Calculated properties

Crystal; Space group; System; Method; Remark; Result
CuHg₂InTe₄; Cm; -; DFT-PBEsol; -; average Te-site bond length (4 nearest neighbors) 2.757 Å
Ag₂ZnSiS₂TeSe; P1; -; DFT (r2SCAN); -; atomic volume 23.5 Å³/atom
Y2LuCd3; P-3m1; -; WC; -; density of states within about 0.4 eV of the Fermi energy 0.875 states/eV per atom
InAl₂As₃; P3m1; -; SCAN0; -; theoretical E_g 2.46 eV
TaNb2W3; Amm2; -; DFT (r2SCAN); doubtful; intraband plasma frequency ω_p (isotropic average) 6.913 eV
ordered Mg₀.₅Zn₀.₅Hf₀.₅Ti₀.₅N₂; P2/m; -; DFT (LDA); -; highest Γ-point phonon frequency of the simulation cell 705.9 cm^-1
Pb₂CdSSe₂; Imm2; -; hybrid DFT (HSE06); -; theoretical E_g (direct) 1.660 eV
SrCa₂Cd₃Se₆; C2; -; MS-B86bl; doubtful: the cell and its end members may not have kept one structure; SrCa₅Se₆–SrCd₅Se₆ mixing energy (C2/m endmembers as reference) 21.26 meV per atom
ordered Rb₀.₅Na₀.₅GaSi; P4mm; -; hybrid DFT (HSE06); -; theoretical E_g 0.00 eV
Sc6O; P-31m; -3% uniaxial strain along [0001]; DFT-PBEsol; -; softest optical mode frequency at q = 0 (negative if unstable) 160.8 cm^-1
Rb₂AgBi; Cmcm; -; r²SCAN+SOC; -; theoretical E_g 0.84 eV
LaAgCdSb₂; P3m1; shear strain of +4.5% between the [112̄0] and [11̄00] directions; rev-vdW-DF2; -; "strain energy per atom 4.984 meV per atom; stress in shear 1.249 GPa"